First-principles data

At the DFT-r2SCAN level, orthorhombic Cu2 Ga9 La3 (space group Immm) shows a real part of the dielectric function at 633 nm of -1.9 and an Im(ε) at 633 nm of 28.

At the DFT-r2SCAN level, tetragonal Ag5 Sn1 Zn4 (space group P4/mmm) shows a real part of the dielectric function at 633 nm of -19 and an Im(ε) at 633 nm of 11.

At the DFT-r2SCAN level, tetragonal Ag4 Au5 (space group I4/mmm) shows a real part of the dielectric function at 633 nm of -15 and an Im(ε) at 633 nm of 2.4.

According to r2SCAN+rVV10, CaIn5Bi2 (space group Pbam) has a real part of the dielectric function at 633 nm of -24 and an Im(ε) at 633 nm of 28.

At the DFT-r2SCAN level, NiIrZn (space group C2/m) shows a real part of the dielectric function at 633 nm of -9.4 and an Im(ε) at 633 nm of 25.

According to r2SCAN+rVV10, tetragonal Au1 Ba4 Ga1 (space group P4/mmm) has a real part of the dielectric function at 633 nm of -3.2 and an Im(ε) at 633 nm of 9.9.

At the DFT-r2SCAN level, hexagonal In1 N2 S1 Sc4 (space group P-6m2) shows a real part of the dielectric function at 633 nm of 3.4 and an Im(ε) at 633 nm of 9.8.

At the DFT-r2SCAN level, rhombohedral Ce1 Hf3 N4 (space group R-3m) shows a real part of the dielectric function at 633 nm of -12 and an Im(ε) at 633 nm of 9.4.

According to DFT-r2SCAN, Sr2Pt4AuGe3 (space group P-4m2) has a real part of the dielectric function at 633 nm of -6.0 and an Im(ε) at 633 nm of 12.

According to DFT-r2SCAN, ScCuAl (space group P-62m) has a real part of the dielectric function at 633 nm of -1.8 and an Im(ε) at 633 nm of 18.

According to DFT-r2SCAN, orthorhombic Ir1 Si1 Sr2 (space group Amm2) has a real part of the dielectric function at 633 nm of -1.9 and an Im(ε) at 633 nm of 15.

According to DFT-r2SCAN, MgZr2Mn (space group P4/mmm) has a real part of the dielectric function at 633 nm of -2.4 and an Im(ε) at 633 nm of 23.

According to DFT-r2SCAN, SrCaPd4Sn2 (space group P-6m2) has a real part of the dielectric function at 633 nm of -2.5 and an Im(ε) at 633 nm of 4.9.

At the DFT-r2SCAN level, tetragonal Ca1 Ge2 Mg4 (space group P42/mnm) shows a real part of the dielectric function at 633 nm of 7.9 and an Im(ε) at 633 nm of 27.

According to DFT-r2SCAN, monoclinic Au1 Co1 Se4 (space group P2/m) has a real part of the dielectric function at 633 nm of 11 and an Im(ε) at 633 nm of 20.

At the DFT-r2SCAN level, hexagonal In1 N1 Y2 (space group P63/mmc) shows a real part of the dielectric function at 633 nm of 2.3 and an Im(ε) at 633 nm of 12.